Simulation summary

At the r²SCAN+rVV10 level, ZrMnTlTe3 [#63] shows a Zr-site Vzz of -1.62 ×10²¹ V/m², a Zr quadrupolar asymmetry parameter ηQ of 0.53, a Zr NQCC (absolute value) of 6.88 MHz and a highest ν_NQR(Zr) of 1.97 MHz.

According to r2SCAN, Au6CuPt2 [#12] has a Cu-site Vzz of 0.27 ×10²¹ V/m², a Cu quadrupolar asymmetry parameter ηQ of 0.31, a Cu NQCC (absolute value) of 1.41 MHz and a highest ν_NQR(Cu) of 0.716 MHz.

According to r2SCAN, Ir3MnTi4 [#139] has a Ti-site Vzz of -0.49 ×10²¹ V/m², a Ti quadrupolar asymmetry parameter ηQ of 0.98, a Ti NQCC (absolute value) of 2.90 MHz, a highest ν_NQR(Ti) of 0.557 MHz, a Mn-site Vzz of 1.07 ×10²¹ V/m² and a Mn quadrupolar asymmetry parameter ηQ of 0.00.

According to r2SCAN, MnSc2GeC [#123] has a Sc-site Vzz of -10.3 ×10²¹ V/m², a Sc quadrupolar asymmetry parameter ηQ of 0.10, a Sc NQCC (absolute value) of 54.8 MHz, a highest ν_NQR(Sc) of 11.7 MHz, a Mn-site Vzz of -16.0 ×10²¹ V/m² and a Mn quadrupolar asymmetry parameter ηQ of 0.06.

According to r²SCAN+rVV10, TaSrTlS4 [#11] has a Tl-site Vzz of -2.80 ×10²¹ V/m², a Tl quadrupolar asymmetry parameter ηQ of 0.29, a Sr-site Vzz of 3.92 ×10²¹ V/m², a Sr quadrupolar asymmetry parameter ηQ of 0.45, a Sr NQCC (absolute value) of 28.9 MHz and a highest ν_NQR(Sr) of 4.74 MHz.

According to r2SCAN, In4TaTi5 [#123] has a Ta-site Vzz of -6.50 ×10²¹ V/m², a Ta quadrupolar asymmetry parameter ηQ of 0.07, a Ta NQCC (absolute value) of 498 MHz and a highest ν_NQR(Ta) of 107 MHz.

At the r²SCAN+rVV10 level, C16H14N2O2S [#2] shows a S-site Vzz of -23.2 ×10²¹ V/m², a S quadrupolar asymmetry parameter ηQ of 0.81, a S NQCC (absolute value) of 38.8 MHz and a highest ν_NQR(S) of 21.4 MHz.

At the r²SCAN+rVV10 level, C8H16B2CaN4 [#68] shows a Ca-site Vzz of 0.70 ×10²¹ V/m², a Ca quadrupolar asymmetry parameter ηQ of 0.06, a Ca NQCC (absolute value) of 0.693 MHz, a highest ν_NQR(Ca) of 0.148 MHz, a B-site Vzz of 0.51 ×10²¹ V/m² and a B quadrupolar asymmetry parameter ηQ of 0.92.

At the r2SCAN level, Pd3SrS4 [#223] shows a Sr-site Vzz of 0.00 ×10²¹ V/m², a S-site Vzz of -18.0 ×10²¹ V/m², a S quadrupolar asymmetry parameter ηQ of 0.00, a S NQCC (absolute value) of 30.2 MHz and a highest ν_NQR(S) of 15.1 MHz.

According to r2SCAN, Ni3Ce7 [#186] has a Ni-site Vzz of 6.30 ×10²¹ V/m², a Ni quadrupolar asymmetry parameter ηQ of 0.75, a Ni NQCC (absolute value) of 24.7 MHz and a highest ν_NQR(Ni) of 13.4 MHz.

At the r2SCAN level, Mn6NbZr5 [#71] shows a Nb-site Vzz of -2.25 ×10²¹ V/m², a Nb quadrupolar asymmetry parameter ηQ of 0.35, a Nb NQCC (absolute value) of 17.4 MHz and a highest ν_NQR(Nb) of 2.87 MHz.

According to r2SCAN, NiLaPO [#129] has a La-site Vzz of 4.02 ×10²¹ V/m², a La quadrupolar asymmetry parameter ηQ of 0.00, a La NQCC (absolute value) of 20.0 MHz, a highest ν_NQR(La) of 4.29 MHz, a Ni-site Vzz of 0.90 ×10²¹ V/m² and a Ni quadrupolar asymmetry parameter ηQ of 0.00.